DFT results

Crystal & Symmetry & System & Method & Remark & Result \\
\hline
α-cristobalite SiO$_{2}$(101) surface with 4.9 F atoms per nm² & - & N atom (bonded to 2 C, and to Si of the surface) of intact adsorbed pyridine, coverage 0.61 per nm² & r2SCAN on r2SCAN+rVV10 geometries & - & ground-state partial charge on N from Bader analysis -1.40 e; Bader charge on N in the core-hole state, including the charge of the hole -1.23 e; extra electrons in the adsorbate's Bader volumes with the core hole relative to the ground state (overestimate of charge transfer) 0.11 \\
beta-Si$_{3}$N$_{4}$ & - & complex of the H interstitial and C incorporated on the Si sublattice, charge -1 & r²SCAN & - & ⟨q$_{Bader}$⟩ over 3 N atoms at 1.5 Å from the defect centre -1.85 e; ⟨q$_{Bader}$⟩ over 2 Si atoms at 2.7 Å from the defect centre 3.07 e; Bader charge of one N atom 2.7 Å from the defect center -2.31 e; ⟨q$_{Bader}$⟩ over 2 Si atoms at 2.8 Å from the defect centre 3.08 e; Bader charge of one N atom 2.9 Å from the defect center -2.21 e; ⟨q$_{Bader}$⟩ over 2 Si atoms at 3.0 Å from the defect centre 3.07 e \\
clean Si(100)-p(2×2) surface with asymmetric dimers & - & N atom (bonded to 2 C and Zr; one of 2 alike) of intact adsorbed Zr(NMe2)4, coverage 0.85 per nm² & r2SCAN on r2SCAN+rVV10 geometries & - & ground-state partial charge on N from Bader analysis -1.26 e; Bader charge on N in the core-hole state, including the charge of the hole -1.20 e; extra electrons in the adsorbate's Bader volumes with the core hole relative to the ground state (overestimate of charge transfer) 0.34 \\
Si2N2O & Cmc21 & B on Si's site, charge -1, atom: N with 1 B at 1.61 Å and 2 Si at 1.71 Å, 1.6 Å from the defect & r²SCAN & - & ground-state q$_{Bader}$(N) -2.25 e; defect-induced change in the Bader charge on nitrogen 0.06 e \\
bare tetragonal W2N(001), of the β-Mo2N type & - & surface N atom (bonded to 6 W; 2.3 Å below the surface's top heavy atom; one of 8 alike) & r2SCAN on r2SCAN+rVV10 geometries & the surface is metastable, as it has a lower form & ground-state partial charge on N from Bader analysis -1.63 e; Bader charge on N in the core-hole state, including the charge of the hole -1.39 e \\
bare (110)-oriented molybdenum surface & - & N atom (in C4H12NSi; bonded to 2 C and Si, and to Mo of the surface) of reacted SiMe3(NMe2) (split into C4H12NSi (on Mo) and CH3 (on Mo)), coverage 0.89 per nm² & r2SCAN on r2SCAN+rVV10 geometries & other products may be lower & ground-state partial charge on N from Bader analysis -1.48 e; Bader charge on N in the core-hole state, including the charge of the hole -1.33 e; extra electrons in the adsorbate's Bader volumes with the core hole relative to the ground state (overestimate of charge transfer) 0.60 \\
bare NiAl(110) & - & N atom (bonded to 3 C, and to Al of the surface) of intact adsorbed NMe3, coverage 1.08 per nm² & r2SCAN on r2SCAN+rVV10 geometries & - & ground-state partial charge on N from Bader analysis -1.27 e \\
amorphous Al$_{2}$O$_{3}$ film with TaN(001) top and bottom electrodes and 4.8 × 10¹⁴ cm⁻² of extra oxygen & - & N atom (bonded to 5 Ta at 2.17 to 2.32 Å; in the electrode's outer plane) in a stack & r²SCAN & one small model of the interface; the stack has a lower, rebuilt form & Bader partial charge q of nitrogen (ground state) -1.77 e \\
IrSi & Pnma, no. 62 & interstitial N diffusion, at the highest saddle for diffusion in three dimensions, N next to 1 Si and 1 Ir, host Si displaced off the lattice sites & r²SCAN & - & q$_{Bader}$(N) -1.40 e; volume of the N atom's Bader basin 10.4 Å³ \\
O-precovered Ru(0001) (0.25 ML, hcp sites, 2×2) & - & N atom (bonded to N and C, and to Ru of the surface) of intact adsorbed benzotriazole, coverage 0.99 per nm² & r2SCAN on r2SCAN+rVV10 geometries & - & ground-state partial charge on N from Bader analysis -0.71 e; Bader charge on N in the core-hole state, including the charge of the hole -0.84 e; extra electrons in the adsorbate's Bader volumes with the core hole relative to the ground state (overestimate of charge transfer) 0.94 \\
amorphous InGaZnO$_{4}$ surface with OH at an areal density of 6.9 nm⁻² & - & N atom (bonded to 2 C and Ti; accepting an H bond from O; one of 3 alike) of intact adsorbed Ti(NMe2)4, coverage 0.86 per nm² & r2SCAN on r2SCAN+rVV10 geometries & one small patch, and a learned potential made the glass; the surface is metastable, as it has a lower form & ground-state partial charge on N from Bader analysis -1.25 e; Bader charge on N in the core-hole state, including the charge of the hole -1.19 e; extra electrons in the adsorbate's Bader volumes with the core hole relative to the ground state (overestimate of charge transfer) 0.15; range of initial-state N 1s core-level shifts among like atoms (max − min) 0.39 eV \\
GaN & - & complex of the F interstitial and B incorporated on the Ga sublattice, charge -1, atom: N with 1 B at 1.63 Å and 3 Ga at 1.93 to 2.01 Å, 1.6 Å from the defect & r²SCAN & - & ground-state q$_{Bader}$(N) -1.73 e; defect-induced change in the Bader charge on nitrogen -0.12 e \\